Relaxed structures from a DFT study of gaseous Fe(dmbd)(CO)3; name: tricarbonyl(2,3-dimethylbutadiene)iron

They can include metastable forms and fragments. An ion may have rearranged or come apart. Learned potentials proposed many of the starting structures.

The neutral form of Fe(dmbd)(CO)3 (9 C, 1 Fe, 10 H and 3 O atoms, singlet), relaxed in ωB97X-D3(BJ):
23
pbc="F F F"
Fe 0.402 -1.008 -0.396
C -1.343 -1.009 0.7
C -0.696 0.27 0.777
C -0.278 0.866 2.099
C -0.396 0.881 -0.475
C 0.367 2.178 -0.591
C -0.784 0.131 -1.637
H -1.423 -1.572 1.636
H -2.194 -1.158 0.03
H -0.209 0.084 2.869
H 0.69 1.383 2.046
H -1.034 1.594 2.435
H 1.136 2.29 0.186
H -0.329 3.029 -0.504
H 0.856 2.252 -1.573
H -0.409 0.494 -2.599
H -1.781 -0.313 -1.699
C 1.337 -1.646 1.001
O 1.898 -2.047 1.912
C 1.881 -0.535 -1.3
O 2.799 -0.211 -1.899
C -0.066 -2.508 -1.237
O -0.424 -3.447 -1.78

The cation of Fe(dmbd)(CO)3 (9 C, 1 Fe, 10 H and 3 O atoms, charge +1, doublet), relaxed in ωB97X-D3(BJ):
23
pbc="F F F"
Fe 1.031 -0.489 0.451
C 1.092 1.525 -0.291
C -0.164 0.987 -0.549
C -0.692 0.931 -1.959
C -0.926 0.384 0.551
C -2.242 -0.298 0.28
C -0.374 0.365 1.827
H 1.703 1.857 -1.135
H 1.376 1.942 0.679
H 0.099 1.16 -2.685
H -1.145 -0.034 -2.22
H -1.476 1.699 -2.063
H -2.229 -0.934 -0.615
H -3.009 0.477 0.119
H -2.555 -0.905 1.14
H -0.89 -0.19 2.615
H 0.341 1.114 2.18
C 1.36 -1.681 1.822
O 1.556 -2.41 2.663
C 2.797 -0.533 -0.103
O 3.874 -0.556 -0.443
C 0.418 -1.813 -0.77
O 0.054 -2.601 -1.494

The anion of Fe(dmbd)(CO)3 (9 C, 1 Fe, 10 H and 3 O atoms, charge -1, doublet), relaxed in ωB97X-D3(BJ):
23
pbc="F F F"
Fe 0.787 -1.085 -0.782
C -2.093 -0.539 1.105
C -1.009 0.255 0.958
C -0.395 0.89 2.188
C -0.342 0.55 -0.342
C 0.345 1.903 -0.454
C -0.797 -0.087 -1.548
H -2.489 -0.764 2.1
H -2.586 -1.016 0.254
H -0.869 0.514 3.107
H 0.684 0.678 2.24
H -0.514 1.987 2.166
H 1.146 2.038 0.29
H -0.374 2.739 -0.331
H 0.808 2.009 -1.447
H -0.614 0.427 -2.499
H -1.722 -0.673 -1.552
C 1.671 -1.417 0.72
O 2.28 -1.628 1.688
C 2.15 -0.453 -1.768
O 3.001 0 -2.415
C 0.542 -2.656 -1.568
O 0.388 -3.673 -2.108
